First-principles data

When BCo [No. 62] is calculated with rSCAN (remark: doubtful), the density of states within about 0.2 eV of the Fermi level is 0.182 states/eV per atom.

We ran r²SCAN on CaI2 [No. 58] and found that its hole mass (harmonic mean over directions) is 0.708 m_e.

When Mg2O6SnTi [No. 99] is calculated with PBE, the volume is 14 Å³ per atom.

When CsCl-type CaTl [Pm-3m] (+3.38% shear strain between [001] and [110]) is calculated with PBE (remark: without LO-TO splitting), the highest zone-center phonon is 133 cm⁻¹.

When AsCdGeP [No. 160] (-3% uniaxial strain parallel to [0001]) is calculated with PBEsol, the mean transverse strain is 0.982 %.

When MoNb [No. 65] is calculated with TPSS (remark: doubtful: it includes the strain energy of another functional's geometry), the energy relative to the P2/m structure is -12.93 meV/atom.

We ran SevenNet-0 (machine-learned potential) on F6InNa3 [No. 225] and found that its formation energy is -2.6 eV per atom.

When Al2PAs [R3m] is calculated with GFN1-xTB (tight binding), the lowest optical phonon at the zone centre (negative if imaginary) is 42.72 cm⁻¹.

When AuPtSn8 [No. 21] is calculated with PBEsol (remark: doubtful: it includes the strain energy of another functional's geometry), the formation energy is -0.2 eV per atom.

When AuAgAl [R3m] is calculated with PBEsol, the density of states within about 0.2 eV of the Fermi level is 0.275 states/eV per atom.

We ran PBEsol0 on ordered CdS0.5Se0.5 [No. 156] and found that its calculated smallest direct gap is 2.099 eV.

When GaLaO3 [No. 74] (+1.5% strain along the [001] axis, no transverse cell relaxation) is calculated with PBE (remark: doubtful), the hole mass (harmonic mean over directions) is 1.587 m_e.

When GeN2OSi [No. 9] (at a pressure of 2 GPa) is calculated with PBE0, the calculated band gap is 6.0 eV.

We ran MACE-MPA-0+D3(BJ) (machine-learned potential) on ordered Mo0.5W0.5Se2 [No. 164] (+2.4% uniaxial strain parallel to [11-20]) and found that its energy relative to the unstrained cell is 6.052 meV/atom and its uniaxial stress, positive in tension is 3.796 GPa.

When Mg4HfSiO8 [C2/m] (-2% uniaxial strain along [010]) is calculated with PBE, the electron effective mass is 0.43 electron masses.

When GeOsV6 [No. 200] (-1.5% uniaxial strain parallel to [110]) is calculated with PBE, the density of states within about 0.2 eV of the Fermi level is 0.858 states/eV per atom, the energy relative to the unstrained cell is 2.407 meV/atom and the uniaxial stress, positive in tension is -3.693 GPa.